First-principles data

CaPd₉Bi₂ (P4/mmm, #123) | r2SCAN | ε_2^inter(0.5 eV): 48 | ε_2^inter(0.75 eV): 62 | ε_2^inter(1 eV): 43 | ε_2^inter(1.25 eV): 35 | ε_2^inter(1.5 eV): 35 | ε_2^inter(2 eV): 30
TiPtCuGa (F4̄3m, #216) | r2SCAN | ε_2^inter(3 eV): 21 | ε_2^inter(5 eV): 12
La₅Pd (Cmmm, #65) | r2SCAN | ε_2^inter(3 eV): 8.3 | ε_2^inter(5 eV): 4.7
CsCl-type PuRu (Pm-3m) | r2SCAN | ε_2^inter(3 eV): 22 | ε_2^inter(5 eV): 12